Computed values

Crystal; Space group; Functional; Result
FrLaHgTe3; Cmcm; r2SCAN+rVV10; "tellurium 5s band centre (filled states only, valence band top at zero) -10.31 eV; Te 5p orbital occupancy per atom 4.8; tellurium 5p band centre (filled states only, valence band top at zero) -1.49 eV"
SrLaAgTe3; C2/m; r2SCAN+rVV10; "tellurium 5s band centre (filled states only, valence band top at zero) -10.44 eV; Te 5p orbital occupancy per atom 4.9; tellurium 5p band centre (filled states only, valence band top at zero) -1.96 eV"
CsAgScCl5; C2/c; r2SCAN+rVV10; chlorine 3p band centre (filled states only, valence band top at zero) -2.27 eV
Tl2Sc2US6; C2/m; r2SCAN+rVV10; "uranium 5f band centre (filled states only, valence band top at zero) -0.72 eV; S 3p orbital occupancy per atom 4.6; sulfur 3p band centre (filled states only, valence band top at zero) -2.91 eV"
Rb3Ac2ScTe6; C2/m; r2SCAN+rVV10; "actinium 5f band centre (filled states only, valence band top at zero) -2.13 eV; Te 5s orbital occupancy per atom 1.7; tellurium 5s band centre (filled states only, valence band top at zero) -9.66 eV; Te 5p orbital occupancy per atom 4.8; tellurium 5p band centre (filled states only, valence band top at zero) -1.31 eV"
CsTlTcCl6; P-31c; r2SCAN+rVV10; "technetium 4d band centre (filled states only, valence band top at zero) -2.87 eV; Cl 3p orbital occupancy per atom 5.4; chlorine 3p band centre (filled states only, valence band top at zero) -2.11 eV"
K2CeCuCl8; P-1; r2SCAN+U+rVV10; "copper 3d band centre (filled states only, valence band top at zero) -3.19 eV; Cl 3p orbital occupancy per atom 5.5; chlorine 3p band centre (filled states only, valence band top at zero) -1.45 eV"
Rb2NaInP2; Ibam; r2SCAN+rVV10; phosphorus 3p band centre (filled states only, valence band top at zero) -1.26 eV
ScPu2Br6; C2/m; r2SCAN+rVV10; bromine 4p band centre (filled states only, valence band top at zero) -4.98 eV
RbSmTe2; R-3m; r2SCAN+rVV10; tellurium 5p band centre (filled states only, valence band top at zero) -1.58 eV
CsCmGeS4; P2_12_12_1; r2SCAN+rVV10; "germanium 4s band centre (filled states only, valence band top at zero) -9.72 eV; Ge 4p orbital occupancy per atom 2.2; S 3p orbital occupancy per atom 4.7; sulfur 3p band centre (filled states only, valence band top at zero) -1.75 eV"
KNaPaTe3; P2_1/m; r2SCAN+rVV10; "tellurium 5s band centre (filled states only, valence band top at zero) -10.59 eV; Te 5p orbital occupancy per atom 4.7; tellurium 5p band centre (filled states only, valence band top at zero) -2.17 eV"
Bi(SH)S; Pnma; r2SCAN+rVV10; sulfur 3p band centre (filled states only, valence band top at zero) -2.21 eV
K2Pd3US6; Fmmm; r2SCAN meta-GGA; "uranium 5f band centre (filled states only, valence band top at zero) -0.96 eV; S 3p orbital occupancy per atom 4.6; sulfur 3p band centre (filled states only, valence band top at zero) -3.36 eV"
MnSb2S4; Pnma; r2SCAN meta-GGA; sulfur 3p band centre (filled states only, valence band top at zero) -3.14 eV
RbKSiTeS2; C2/m; r2SCAN+rVV10; "tellurium 5s band centre (filled states only, valence band top at zero) -9.74 eV; Te 5p orbital occupancy per atom 4.9; tellurium 5p band centre (filled states only, valence band top at zero) -0.93 eV; S 3p orbital occupancy per atom 4.8; sulfur 3p band centre (filled states only, valence band top at zero) -2.38 eV"
RbAuNpSe3; Cmcm; r2SCAN+rVV10; "neptunium 5f band centre (filled states only, valence band top at zero) -0.84 eV; Se 4p orbital occupancy per atom 4.6; selenium 4p band centre (filled states only, valence band top at zero) -2.35 eV"
Ba3In2As4; C2/c; r2SCAN+rVV10; "arsenic 4s band centre (filled states only, valence band top at zero) -9.92 eV; As 4p orbital occupancy per atom 4.4; arsenic 4p band centre (filled states only, valence band top at zero) -1.72 eV"
TlPrP2Se6; P2_1/c; r2SCAN+rVV10; selenium 4p band centre (filled states only, valence band top at zero) -2.33 eV
TiGeSe4; Cmc2_1; r2SCAN+rVV10; selenium 4p band centre (filled states only, valence band top at zero) -3.40 eV
BiCrI6; C2; r2SCAN+U+rVV10; iodine 5p band centre (filled states only, valence band top at zero) -1.73 eV
K2Hg3Si2S8; C2; r2SCAN+rVV10; sulfur 3p band centre (filled states only, valence band top at zero) -2.55 eV
KInBr4; Pnna; r2SCAN+rVV10; bromine 4p band centre (filled states only, valence band top at zero) -1.04 eV
Cs2Tl2CaCl6; C2/m; r2SCAN+rVV10; chlorine 3p band centre (filled states only, valence band top at zero) -1.44 eV
Ag5InCl12; P-1; r2SCAN+rVV10; chlorine 3p band centre (filled states only, valence band top at zero) -2.71 eV
KIn2GaBr4; P2/m; r2SCAN+rVV10; "gallium 4s band centre (filled states only, valence band top at zero) -3.85 eV; Ga 4p orbital occupancy per atom 0.9; Br 4p orbital occupancy per atom 5.4; bromine 4p band centre (filled states only, valence band top at zero) -2.90 eV"
BeZnGe2As4; I-4; r2SCAN meta-GGA; "arsenic 4s band centre (filled states only, valence band top at zero) -11.17 eV; As 4p orbital occupancy per atom 3.7; arsenic 4p band centre (filled states only, valence band top at zero) -3.18 eV"
Rb2LaBiTe4; P2/m; r2SCAN+rVV10; "bismuth 6s band centre (filled states only, valence band top at zero) -10.21 eV; Bi 6p orbital occupancy per atom 2.4; Te 5s orbital occupancy per atom 1.8; tellurium 5s band centre (filled states only, valence band top at zero) -9.64 eV; Te 5p orbital occupancy per atom 4.8; tellurium 5p band centre (filled states only, valence band top at zero) -1.14 eV"
Cs3Ca2SnCl9; P-3m1; r2SCAN+rVV10; chlorine 3p band centre (filled states only, valence band top at zero) -2.39 eV
Ag5GaBr8; I-4m2; r2SCAN+rVV10; bromine 4p band centre (filled states only, valence band top at zero) -2.84 eV
Na3Tl3PdBr8; C2/m; r2SCAN+rVV10; bromine 4p band centre (filled states only, valence band top at zero) -2.00 eV
RbNbH2Cl8; P-1; r2SCAN+rVV10; chlorine 3p band centre (filled states only, valence band top at zero) -1.48 eV